DFT results

Compound & Symmetry & Case & Theory & Remark & Result \\
\hline
Cu4TiTe4 (10-11) & R3m & - & r2SCAN & - & surface energy σ 0.37 J/m2 \\
NdGaSi & I41md & - & r2SCAN+rVV10 & - & D_calc 6.42 g cm⁻³; decomposition energy ΔEd (compound minus competing phases) -24 meV/atom; density of states at the Fermi energy 0.13 per eV per atom \\
Na2ZnBr4 & Pnma & - & r2SCANh & - & formation energy -1.53 eV atom⁻¹ \\
Fe2Co3 & I4/mmm & (110) surface & r2SCAN & - & E_vac − EF 4.89 eV \\
AlMo4Se8 & F-43m & (100) surface & RPBE & on (100), next to Mo & RPBE activation energy for CO2 dissociation from the gas phase 2.048 eV; dissociative chemisorption energy of CO2 with fragments on neighbouring sites at the RPBE level 0.35 eV; RPBE transition-state energy for CO2 dissociation 2.05 eV \\
HfNi6Si4 & P-6m2 & - & r2SCAN & - & bulk elastic modulus 207 GPa \\
Ba24Zr5RuO36 & P-3 & - & HSE06 & - & calculated VBM–CBM gap 2.19 eV \\
LuTaO4 & P2/c & vacant O site & r2SCAN, against HSE06's band edges & - & oxygen vacancy donor level below the conduction band minimum 1.96 eV; deepest defect transition level, from the nearer of the VBM and CBM 1.96 eV; acceptor transition level relative to the valence band maximum 4.93 eV \\